1. clean Ru(0001), tricarbonyl(trimethylenemethane)ruthenium adsorbed on a full inhibitor layer of 1,2,4-triazole (bound by triazole → C2H3N3*; 3.8 per nm²), less one molecule per cell,, 1.57 nm² periodic slab model: r2SCAN+rVV10 (remark: it binds more strongly between the inhibitors) nearest-neighbour distance from the molecule's H to surface Ru 2.65 Å, vertical position of the precursor's Ru atom relative to the topmost non-hydrogen atom of the unperturbed layer, positive above 2.7 Å, net Bader charge of the adsorbed molecule -0.06 e
2. SiO2(0001) (α-quartz) with a surface hydroxyl density of 9.7 nm⁻² in the form of geminal silanols, etch step (*O)SiF3 + H2O(g) → *OH + SiF3(OH)(g) (H2O breaking the last Si-O back bond; once the site has reacted with 1 HF), in-plane supercell area: 1.44 nm2: HSE06-D3(BJ)//r2SCAN+rVV10 (remark: r2SCAN+rVV10 missed its lab check on barriers) Ea from the adsorbed state 1.29 eV, transition-state energy vs. reactants at infinite separation 0.88 eV, barrier for the reverse step, starting from the adsorbed products 1.26 eV, maximum energy climb along the path through desorption, from any state to a later one 1.29 eV
3. Cu(110) surface carrying 1.4 adsorbed oxygen atoms per nm², with no termination before adsorption, in-plane supercell area: 0.72 nm2: rev-vdW-DF2//r2SCAN+rVV10 (remark: r2SCAN+rVV10 missed its lab check on level shifts) work function 4.94 eV, ΔWF vs. unmodified surface 0.21 eV
4. InGaZnO4 quenched into the amorphous state at 270 K ps⁻¹, O atom (bonded to 2 In and 1 Zn; 2.88 Å from the defect) at interstitial H (charge -1; as H on metal; nearest metals Ga at 1.7 Å, In at 2.0 Å, In at 2.7 Å, Ga at 3.1 Å and Ga at 3.1 Å): DFT-r2SCAN (remark: such values missed their lab check; a learned potential made the glass; usually not the lowest form at this charge) ¹⁷O quadrupolar coupling constant C_Q 5.70 MHz, EFG asymmetry parameter η 0.20
5. bare Mo(110), reaction BuSH → C4H9S* + H* (by C-H scission; BuSH = butanethiol), 1.12 nm² cell, gas at 10 Pa: transition-state theory on optB88-vdW//r2SCAN+rVV10 (remark: r2SCAN+rVV10 missed its lab check on sticking probabilities; with estimated vibrations) log10 of the surface reaction rate constant relative to the adsorbed state, k in s⁻¹, T = 250 °C 6.0
6. Ir(111)-(2×2)-O (θ = 1/4, fcc sites), O atom (bonded to 3 Ir of the surface) of reacted O3 (split into O2 (on Ir) and O (on Ir)), θ = 0.98 nm⁻²: r2SCAN ΔSCF on r2SCAN+rVV10 geometries (remark: not checked against measurements; other products may be lower) O 1s XPS BE shift (ref. O bonded to O in O3 gas, adsorbate-free surface WF added) -5.97 eV, initial-state part of the O 1s XPS chemical shift relative to oxygen bonded to one neighboring oxygen in O3 vapor (work function of the surface before adsorption added) -0.60 eV, ΔBE_final-state(O 1s) relative to O bonded to O in O3(g) after adding Φ of the adsorbate-free surface -5.37 eV
7. Cl in place of one Ti atom 2.2 Å below the TiN(100) surface, chlorine relaxes away from the ideal site: RPBE on rescaled rev-vdW-DF2 geometries (remark: the same calculation in rev-vdW-DF2 missed its lab check on pure metals; metastable, as the impurity lies over 1 eV lower away from the site) ΔE for host + HCl(g) → host with Cl replacing one Ti + ½ H2(g) + Ti(s) 9.54 eV
8. native cobalt oxide, modelled as wurtzite CoO(0001) with 5.7 bridging OH/nm², pyridine adsorbed, 1.40 nm² periodic slab model: transition-state theory on rev-vdW-DF2//r2SCAN+rVV10 (remark: not checked against measurements; includes a rearrangement of the surface; this method nearly closes the oxide's gap) kB T² d ln k_des/dT for molecular desorption at 250 °C 0.96 eV, lg(k_des/s⁻¹), molecular desorption, T = 150 °C 5.4, lg(k_des/s⁻¹), molecular desorption, T = 250 °C 7.6, lg(k_des/s⁻¹), molecular desorption, T = 350 °C 9.0, lg(k_des/s⁻¹), molecular desorption, T = 450 °C 10.1
9. AlHMe2 adsorbed on amorphous HfO2 with 6.7 OH per nm², molecular adsorption, coverage 0.84 nm⁻²: r2SCAN+rVV10 (remark: one small patch, and a learned potential made the glass) net atoms-in-molecules (Bader) charge on the adsorbate 0.12 e, vacuum energy level shift on adsorption 0.31 eV
10. α-aluminum(III) oxide in R-3c, nitrogen in an interstitial position, charge 0, spin 1/2, about C1 symmetry, nucleus: Al with 6 O at 1.72 to 1.98 Å, 2.51 Å from the atom with the most spin: DD-PBE0 on HSE06 geometries (remark: the isotropic part lacks core polarization) a_iso(²⁷Al) 12.3 MHz, axial part b of the aluminum-27 hyperfine interaction (A∥ = A_iso + 2b) 3.11 MHz
11. clean Si(001)-(2×1) with rebonded SB steps, reaction AsH2C(CH3)3(g) → AsHC(CH3)3* + H* (dissociative adsorption) at the two atoms of the upper terrace's last dimer (bare Si and bare Si), 4.73 nm² simulation cell: r2SCAN+rVV10 (remark: this method missed its lab check on barriers; a bare dimer is flat rather than buckled in some state; other bonds change too; the steps were kept buckled, though a level form with spins is lower in some methods) Ea from the adsorbed state 0.85 eV
12. W in Im-3m, (210) surface, unreconstructed, vicinal to (110): LDA on rescaled PBEsol geometries (remark: not checked against measurements) surface energy γ 4.1 J m-2 [observed: W (Im-3m): mean surface energy 2.765 J/m²]